First-principles data

[DFT (PBEsol)] MgBi2O6 (No. 12) (remark: doubtful: the average over energy may be far from the value at the Fermi level itself, and can even change the other way): density of electronic states g(E) within roughly 0.2 eV on either side of the Fermi level = 0.323 states/eV per atom
[hybrid DFT (HSE06)] rock-salt SrO (Fm-3m), +3% biaxial strain in the (110) plane: computed direct band gap = 4.853 eV, direction-averaged hole mass mh (harmonic mean) = 0.912 m_e, energy difference ΔE with respect to the unstrained lattice = 17.99 meV/atom, mean in-plane normal stress in the tension-positive convention = 5.435 GPa; vs observed: unstrained SrO (NaCl structure, Fm-3m): smallest direct gap = 5.79 eV (2 K, at X)
[DFT (r2SCAN)] Cu3In2Bi (No. 38), at p = 2.5 GPa: density of electronic states g(E) within roughly 0.2 eV on either side of the Fermi level = 0.322 states/eV per atom
[HISS] UCuSb2 (No. 129): computed band gap Eg = 0.00 eV